Q: What does PBEsol give for InAl4AsSb4 [Imm2]?
A: The harmonic average of the effective mass of holes over crystal directions is 0.155 mₑ.

Q: What does r2SCAN give for Ca6SeTe5 [C2/m]?
A: The harmonic average of the effective mass of holes over crystal directions is 0.366 mₑ.

Q: What does r2SCAN give for CdZn2Te3 [Imm2]?
A: The harmonic average of the effective mass of holes over crystal directions is 0.252 mₑ.

Task: estimate the PBEsol result for Li2CdSiS4 [I-4].
Answer: harmonic average of the effective mass of holes over crystal directions 1.268 mₑ, Hill shear modulus 17.52 GPa, VRH Young's modulus 46.27 GPa, elastic stiffness constant C11 58.92 GPa and elastic stiffness constant C12 29.93 GPa

Task: estimate the PBEsol result for Zn8N4HF3 [C222] (remark: doubtful).
Answer: harmonic average of the effective mass of holes over crystal directions 1.174 mₑ

Task: estimate the TASK result for NaPSe3 [C2/m].
Answer: harmonic average of the effective mass of holes over crystal directions 0.855 mₑ

Q: What does r2SCAN give for TaIrZn2 [F-43m] (remark: doubtful: the gap is so narrow that the bands may be inverted)?
A: The harmonic average of the effective mass of holes over crystal directions is 0.511 mₑ.

Task: estimate the LDA result for SiBiTe3 [P-31m].
Answer: harmonic average of the effective mass of holes over crystal directions 0.579 mₑ

Task: estimate the rVV10 result for an ultrathin sheet of BiSb5SeTe8 [Cm] (1-layer-thick film).
Answer: harmonic average of the effective mass of holes over crystal directions 0.562 mₑ

Q: What does LDA give for Mg6S4TeSe [P1] (remark: doubtful)?
A: The harmonic average of the effective mass of holes over crystal directions is 0.620 mₑ.

Q: What does rev-vdW-DF2 give for an ultrathin sheet of Hf3S2Se2Te2 [C2] (thickness of 2 layers) (remark: doubtful: the gap is so narrow that the bands may be inverted)?
A: The harmonic average of the effective mass of holes over crystal directions is 0.184 mₑ.

Q: What does r2SCAN give for ScAl4N5 [Immm]?
A: The harmonic average of the effective mass of holes over crystal directions is 0.504 mₑ.

Q: What does r²SCAN+rVV10 give for AlGaTe2 [Cm]?
A: The harmonic average of the effective mass of holes over crystal directions is 0.297 mₑ.

Task: estimate the r2SCAN result for Mg3ZnMo4O16 [C2] (remark: doubtful).
Answer: harmonic average of the effective mass of holes over crystal directions 2.429 mₑ

Q: What does PBEsol+D3(BJ) give for a sheet of epsilon-InSe [P-6m2] (3 layers)?
A: The harmonic average of the effective mass of holes over crystal directions is 2.188 mₑ.

Task: estimate the rVV10 result for W4Te5S3 [Cm].
Answer: harmonic average of the effective mass of holes over crystal directions 1.524 mₑ, Hill shear modulus 28.72 GPa, VRH Young's modulus 70.88 GPa, ω_max(Γ) of the simulation cell 365.2 1/cm, formation energy referenced to the P63/mmc phases of WS2 and WTe2 31.00 meV/atom and Poisson's ratio from the Hill-averaged bulk and shear moduli 0.234

Task: estimate the MS2 result for Cs2MgI4 [I4/mmm].
Answer: harmonic average of the effective mass of holes over crystal directions 1.286 mₑ

Task: estimate the LDA result for Sb6S4Se2Te3 [Cm] (remark: doubtful: the gap is so narrow that the bands may be inverted).
Answer: harmonic average of the effective mass of holes over crystal directions 0.400 mₑ

Q: What does SCAN+rVV10 give for ScInN2 [Pmma] (remark: doubtful)?
A: The harmonic average of the effective mass of holes over crystal directions is 0.530 mₑ.

Task: estimate the r²SCAN+D3(BJ) result for an ultrathin sheet of P2S3 (diphosphorus trisulfide) [Pmn21] (thickness of 2 layers).
Answer: harmonic average of the effective mass of holes over crystal directions 3.194 mₑ

Task: estimate the r2SCAN result for Ag3AsS4 (silver thioarsenate) [Pmn21].
Answer: harmonic average of the effective mass of holes over crystal directions 0.631 mₑ and median of the energy distribution of optical transitions 4.630 eV

Q: What does r²SCAN+D3(BJ) give for a sheet of WMoSSe3 [P2/m] (1 layer)?
A: The harmonic average of the effective mass of holes over crystal directions is 0.509 mₑ.

Q: What does TASK give for Ca4GeTe3S2 [P1]?
A: The harmonic average of the effective mass of holes over crystal directions is 0.710 mₑ.

Task: estimate the HSE06 result for HgAl2Te2Se2 [P1].
Answer: harmonic average of the effective mass of holes over crystal directions 0.822 mₑ